compound  space group  system  functional  remark  E_surf [J m⁻²]  lab value
BiSb3SeTe5(0 1 0) surface  No. 8  8.5 Å slab  r2SCAN  doubtful: it includes the strain energy of another functional's geometry  0.24  -
Nb4CN2(1 0 0) surface  No. 119  8.8 Å slab  PET-OMat-S (machine-learned potential)  -  1.49  -
Zr2IrAuSn2(11-20) surface  No. 160  6.8 Å slab  PET-MAD-S 1.6+D3(BJ) (machine-learned potential)  -  1.97  -
rutile HfO2  P42/mnm  (001) surface, 8.0 Å film  PBEsol  -  2.19  -
Cu2ClI  Pmc21  (010) surface, 14.0 Å film  PBE  -  -0.04  -
GeSiO4(1 1 0) surface  No. 20  15.0 Å slab  PBE  doubtful: it includes the strain energy of another functional's geometry  1.00  -
SnPb2SiCGe3(0 1 0) surface  No. 38  12.4 Å slab  PET-OMat-S (machine-learned potential)  -  0.63  -
AlB2-type ThAl2(11-20) surface  -  11.0 Å slab  r2SCAN  -  1.53  -
InN  F-43m  (110) surface, 16.1 Å film  TPSS  doubtful: it includes the strain energy of another functional's geometry  1.35  -
bcc molybdenum(0 0 1) surface  -  11.1 Å slab  MACE-MPA-0 (machine-learned potential)  -  3.24  Mo (bcc, Im-3m): mean surface energy 2.2 J/m²
YAgIn(1 1 0) surface  No. 107  12.4 Å slab  PBE  -  0.67  -
PdNiGe(0 0 1) surface  No. 129  6.3 Å slab  MACE-MPA-0 (machine-learned potential)  -  1.19  -
Ga4AlAs5(1 0 0) surface  No. 44  8.1 Å slab  PBE+D3(BJ)  doubtful: it includes the strain energy of another functional's geometry  0.86  -
NiFe(11-20) surface  No. 187  6.2 Å slab  PBEsol  -  2.62  -
CsCdBr3 (cesium cadmium tribromide)  No. 194  (10-10) surface, 13.2 Å slab  PET-OMat-S (machine-learned potential)  -  0.05  -
wurtzite zinc monoxide(10-10) surface  -  11.2 Å slab  PET-OMAD-S+D3(BJ) (machine-learned potential)  -  1.32  -